Formula, System, Functional, Remark, Result
gaseous Sn(allyl)Me3, name: (allyl)trimethyltin, r²SCAN-D4//ωB97X-D3(BJ), not checked against measurements; the ion is at best metastable, AEA -0.20 eV; anion vertical electron detachment energy (VEDE) 0.84 eV
gaseous BMe2Br, name: bromodimethylborane, ωB97M-V//ωB97X-D3(BJ), not checked against measurements; the ion is at best metastable, AEA -0.30 eV; anion vertical electron detachment energy (VEDE) 0.58 eV
gaseous FeOF2, name: difluorooxoiron, B2GP-PLYP-D3(BJ)//ωB97X-D3(BJ), not checked against measurements; the double hybrid and the other functionals disagree; spin-contaminated; an electronic state is unsure, AEA 4.92 eV
gaseous NO, name: nitric oxide, CCSD(T)//ωB97X-D3(BJ), -, AEA 0.01 eV
gaseous OsH, name: osmium monohydride, PBE0-D3(BJ)//ωB97X-D3(BJ), not checked against measurements; a ground state's spin is unsure, AEA 0.92 eV; anion vertical electron detachment energy (VEDE) 0.91 eV
gaseous BMe(NEtMe), name: (ethylmethylamido)(methyl)boron, r²SCAN-D4//ωB97X-D3(BJ), not checked against measurements; more diffuse functions might bind the anion more; the ion is at best metastable, AEA -0.27 eV; anion vertical electron detachment energy (VEDE) -0.06 eV
gaseous SiH2ClBr, name: bromochlorosilane, r²SCAN-D4//ωB97X-D3(BJ), not checked against measurements, AEA 0.70 eV; anion vertical electron detachment energy (VEDE) 2.64 eV
gaseous SnCl3(NCMe), name: (acetonitrile)trichlorotin, ωB97M-V//ωB97X-D3(BJ), not checked against measurements, EA_ad (anion is a loosely bound fragment complex) 4.24 eV
gaseous TeS, name: tellurium monosulfide, ωB97M-V//ωB97X-D3(BJ), -, AEA 2.06 eV
gaseous CoOCl2, name: dichlorooxocobalt, B2GP-PLYP-D3(BJ)//ωB97X-D3(BJ), not checked against measurements; the double hybrid and the other functionals disagree, AEA 5.38 eV
gaseous AlCl2(PMe3), name: dichloro(trimethylphosphine)aluminium, ωB97M-V//ωB97X-D3(BJ), not checked against measurements, AEA 1.47 eV
gaseous Hf(vinyl)(OMe)2, name: dimethoxo(vinyl)hafnium, ωB97M-V//ωB97X-D3(BJ), not checked against measurements, AEA 0.26 eV
gaseous RuCp(SiH3), name: (cyclopentadienyl)(silyl)ruthenium, ωB97M-V//ωB97X-D3(BJ), not checked against measurements; a ground state's spin is unsure, AEA 1.12 eV
gaseous Mo(C2H4), name: (ethylene)molybdenum, ωB97M-V//ωB97X-D3(BJ), not checked against measurements; a ground state's spin is unsure; spin-contaminated, AEA 0.55 eV; anion vertical electron detachment energy (VEDE) 0.54 eV
gaseous MoH(CO), name: carbonylhydridomolybdenum, B2GP-PLYP-D3(BJ)//ωB97X-D3(BJ), not checked against measurements; a ground state's spin is unsure; spin-contaminated, AEA 0.89 eV; anion vertical electron detachment energy (VEDE) 1.21 eV
gaseous TaCl3Br, name: bromotrichlorotantalum, r²SCAN-D4//ωB97X-D3(BJ), not checked against measurements; a ground state's spin is unsure, AEA 1.78 eV; anion vertical electron detachment energy (VEDE) 2.20 eV
gaseous AsCl(NHMe), name: chloro(methylamido)arsenic, ωB97M-V//ωB97X-D3(BJ), not checked against measurements, AEA 1.40 eV
gaseous PH2(SiH3), name: (silyl)phosphine, r²SCAN-D4//ωB97X-D3(BJ), not checked against measurements; the ion is at best metastable, AEA -0.41 eV; anion vertical electron detachment energy (VEDE) 0.74 eV
gaseous Ir(O2CH), name: (formato)iridium, B2GP-PLYP-D3(BJ)//ωB97X-D3(BJ), not checked against measurements; a ground state's spin is unsure; spin-contaminated, adiabatic electron affinity including structural rearrangement of the anion 2.01 eV; VDE (rearranged anion) 2.34 eV
gaseous SiH(NH2), name: amidohydridosilicon, B2GP-PLYP-D3(BJ)//ωB97X-D3(BJ), not checked against measurements; more diffuse functions might bind the anion more; the ion is at best metastable, AEA -0.11 eV; anion vertical electron detachment energy (VEDE) 0.11 eV
gaseous CF3CF2CFCF, -, ωB97M-V//ωB97X-D3(BJ), not checked against measurements, AEA 3.02 eV
gaseous GaH(NH3), name: amminehydridogallium, CCSD(T)//ωB97X-D3(BJ), not checked against measurements; the ion is at best metastable; a dipole-bound anion wouldn't show in this basis, EA_ad (anion is a loosely bound fragment complex) -0.06 eV
gaseous C2H3, name: vinyl radical, PBE0-D3(BJ)//ωB97X-D3(BJ), this method's mean absolute error is over its lab check's limit, AEA 0.52 eV
gaseous GeCl(PH3), name: chloro(phosphine)germanium, ωB97M-V//ωB97X-D3(BJ), not checked against measurements; a ground state's spin is unsure, EA_ad (anion is a loosely bound fragment complex) 0.93 eV
gaseous FeMe(CO), name: carbonyl(methyl)iron, ωB97M-V//ωB97X-D3(BJ), not checked against measurements; spin-contaminated, AEA 0.89 eV
gaseous AsH2(OH), name: hydroxyarsine, PBE0-D3(BJ)//ωB97X-D3(BJ), not checked against measurements; more diffuse functions might bind the anion more; the ion is at best metastable, AEA -0.33 eV; anion vertical electron detachment energy (VEDE) 0.27 eV
gaseous GaH3(NH3), name: amminetrihydridogallium, PBE0-D3(BJ)//ωB97X-D3(BJ), not checked against measurements; the ion is at best metastable; a dipole-bound anion wouldn't show in this basis, EA_ad (anion is a loosely bound fragment complex) -0.27 eV
gaseous TeO2, name: tellurium dioxide, r²SCAN-D4//ωB97X-D3(BJ), this method's mean absolute error is over its lab check's limit, AEA 2.25 eV
gaseous Sr(C5Me5)2, name: bis(pentamethylcyclopentadienyl)strontium, B2GP-PLYP-D3(BJ)//ωB97X-D3(BJ), not checked against measurements; more diffuse functions might bind the anion more, AEA 0.25 eV; anion vertical electron detachment energy (VEDE) 0.32 eV
gaseous Mo(SiMe3)F4, name: tetrafluoro(trimethylsilyl)molybdenum, ωB97M-V//ωB97X-D3(BJ), not checked against measurements, AEA 2.95 eV
gaseous SiHBr3, name: tribromosilane, r²SCAN-D4//ωB97X-D3(BJ), not checked against measurements, AEA 1.12 eV; anion vertical electron detachment energy (VEDE) 2.78 eV
gaseous Co(NO), name: nitrosylcobalt, ωB97M-V//ωB97X-D3(BJ), not checked against measurements; a ground state's spin is unsure; spin-contaminated; lacks the spin-orbit correction, AEA 1.32 eV